Compound	Space group	Method	Result
CrFeNi	No. 107	r²SCAN	interband ε2 (3 eV) 24; interband ε2 (5 eV) 6.7
YRh2Zn4	P42/mnm	r²SCAN	interband ε2 (0.5 eV) 48; interband ε2 (0.75 eV) 47; interband ε2 (1 eV) 43; interband ε2 (1.25 eV) 30; interband ε2 (1.5 eV) 24; interband ε2 (2 eV) 21
Zr₃Pd₂N	No. 65	r²SCAN	interband ε2 (3 eV) 13; interband ε2 (5 eV) 9.3
MoCrNiRu	Pmmm	r²SCAN	interband ε2 (3 eV) 28; interband ε2 (5 eV) 9.7
Y₃Cu₃Ga	No. 12	r²SCAN	interband ε2 (0.5 eV) 82; interband ε2 (0.75 eV) 61; interband ε2 (1 eV) 41; interband ε2 (1.25 eV) 28; interband ε2 (1.5 eV) 22; interband ε2 (2 eV) 13
BiIn₄SnSe₈	No. 160	r2SCAN+rVV10	interband ε2 (0.5 eV) 1.9; interband ε2 (0.75 eV) 4.8; interband ε2 (1 eV) 2.8; interband ε2 (1.25 eV) 5.2; interband ε2 (1.5 eV) 4.5; interband ε2 (2 eV) 2.7
Ir2Al2Si	P-3m1	r²SCAN	interband ε2 (3 eV) 12; interband ε2 (5 eV) 12
ordered NbGe₀.₅Si₀.₅Sb	No. 115	r²SCAN	interband ε2 (3 eV) 26; interband ε2 (5 eV) 20
Tl₂BiSbSe₄	No. 74	r2SCAN+rVV10	interband ε2 (0.5 eV) 2.6; interband ε2 (0.75 eV) 4.0; interband ε2 (1 eV) 5.9; interband ε2 (1.25 eV) 10; interband ε2 (1.5 eV) 14; interband ε2 (2 eV) 25
YNi₃Ga₂	No. 191	r²SCAN	interband ε2 (0.5 eV) 52; interband ε2 (0.75 eV) 47; interband ε2 (1 eV) 27; interband ε2 (1.25 eV) 21; interband ε2 (1.5 eV) 17; interband ε2 (2 eV) 8.7
Au₃Al₂	No. 62	r²SCAN	interband ε2 (0.5 eV) 89; interband ε2 (0.75 eV) 49; interband ε2 (1 eV) 48; interband ε2 (1.25 eV) 46; interband ε2 (1.5 eV) 43; interband ε2 (2 eV) 27
V₁₂Rh₃Si	No. 47	r²SCAN	interband ε2 (0.5 eV) 114; interband ε2 (0.75 eV) 93; interband ε2 (1 eV) 74; interband ε2 (1.25 eV) 58; interband ε2 (1.5 eV) 50; interband ε2 (2 eV) 40
Cu₆TiGeSe₈	No. 216	r²SCAN	interband ε2 (3 eV) 4.9; interband ε2 (5 eV) 7.1
CaYPd2P2	P-3m1	r²SCAN	interband ε2 (3 eV) 6.5; interband ε2 (5 eV) 6.9
Sr2Pt4AgGe3	P-4m2	r²SCAN	interband ε2 (3 eV) 9.7; interband ε2 (5 eV) 5.2
Pd₃Bi₄	No. 12	r²SCAN	interband ε2 (0.5 eV) 86; interband ε2 (0.75 eV) 57; interband ε2 (1 eV) 44; interband ε2 (1.25 eV) 39; interband ε2 (1.5 eV) 35; interband ε2 (2 eV) 23